PBEsol gives Ru (space group Fm-3m) an electronic density of states near the Fermi level (within about 0.2 eV) of 1.045 states/eV per atom and an average band velocity magnitude at EF of 6.957 10⁵ m/s.

r2SCAN gives the (100) surface plane of SnMnCa (space group P4/nmm) (8.9 Å thin film) (remark: not the ground state) a net magnetic moment μ of 1.39 μB per atom.

PBE predicts that the (100) surface plane of MoW₂Si₆ (space group C2/m) (17.6 Å thin film) (remark: doubtful: it includes the strain energy of another functional's geometry) has a surface energy γ of 2.43 J/m2.

LDA predicts that NiZnRb₂Cl₆ (space group P3̄m1) has a maximum spin magnetic moment on a single atom of 1.405 Bohr magnetons.

PBEsol gives AlGaNP (space group Pmm2) a bulk modulus B of 121 GPa.

PBEsol gives monoclinic NaOH (space group P21/m) a shortest interatomic distance d_min of 0.976 Å.

LAK gives neutral V_{O} (4-fold site) in strontium gallium tantalate (Sr₂GaTaO₆) (space group I4/m) (relative to the pure elements, supercell of 30 atoms) (remark: doubtful: it includes the strain energy of another functional's geometry) an E_f of 5.99 eV.

AM05 predicts that TiNiSi2 (space group Pmmm) has an electronic density of states near the Fermi level (within about 0.4 eV) of 0.508 states/eV per atom.

PBEsol gives the (110) surface plane of Ru₂TaTi (space group P4/mmm) (6.5 Å thin film) a surface energy γ of 2.62 J/m2.

PBEsol predicts that Sb substituting for Se (next to 2 Ti and 1 Zr) in a sheet of ZrTiSe4 (1 in 24) has a ΔE_sub of 2.11 eV.

r2SCAN+rVV10 predicts that the (010) surface plane of Al₂Ga₂P₃As (space group Cm) (9.8 Å thin film) (remark: doubtful: it includes the strain energy of another functional's geometry) has a surface energy γ of 1.06 J/m2.

PET-OMAD-S (machine-learned potential) gives CuAu-type BiNa a mean atomic volume of 27.8 Å^3/atom.

optB88-vdW gives W_{Ti} (next to 4 C and 2 N) in Ti₂CN (space group P4/mmm) (1/16 substitution) an electronic density of states near the Fermi level (within about 0.4 eV) of 0.340 states/eV per atom.

PET-OMAD-S (machine-learned potential) gives the (010) surface of Ga3AlP2As2 (space group Cm) (9.8 Å film) a surface energy γ of 0.77 J/m2.

PBE+D3(BJ) gives VWS₂Se₂ (space group P3m1) an electronic density of states near the Fermi level (within about 0.4 eV) of 0.303 states/eV per atom, a spin polarisation of the electronic states near the Fermi level of -19.40 % and a maximum spin magnetic moment on a single atom of 0.642 Bohr magnetons.

MACE-MPA-0 (machine-learned potential) gives Si_{B} in wurtzite boron nitride (1/18 substitution) a ΔE_sub of 3.82 eV.

r2SCAN gives the (010) surface plane of Zn₂BeS₂Te (space group Imm2) (7.8 Å thin film) an average nearest-neighbor distance of 2.267 Å, a z_max − z_min of the slab's atomic positions of 6.254 Å and a shortest interatomic distance d_min of 2.127 Å.

HSE06 gives SrBaLi₂H₆ (space group P4/mmm) a calculated width of the largest electronic gap close to EF of 2.966 eV and a calculated highest occupied to lowest unoccupied eigenvalue gap of 2.966 eV.

LDA gives Zr₂S₃Se (space group P3m1) (remark: doubtful) an electronic density of states near the Fermi level (within about 0.4 eV) of 0.309 states/eV per atom.

PBE predicts that Ge₃SnSi₂N₈ (space group P1) (remark: doubtful) has a direction-averaged hole mass mh (harmonic mean) of 1.380 m_e.

PET-OMat-S (machine-learned potential) predicts that Al₂CoMn (space group P4/mmm) has a mean atomic volume of 12.3 Å^3/atom.

HSE06 gives Te_{As} in Al₂SbAs (space group P4̄m2) (1/8 substitution) (remark: doubtful) a total spin moment ms of the cell of 0.000 Bohr magnetons and a maximum spin magnetic moment on a single atom of 0.000 Bohr magnetons.

LDA gives neutral V_{Cu} in Sn₂CuAgNi₄ (space group R3̄m) (supercell of 32 atoms) an electronic density of states near the Fermi level (within about 0.4 eV) of 0.547 states/eV per atom.

PBEsol gives neutral V_{Sn} in Sn₂HfGeO₈ (space group Immm) (relative to the pure elements, supercell of 24 atoms) an E_f of 11.41 eV.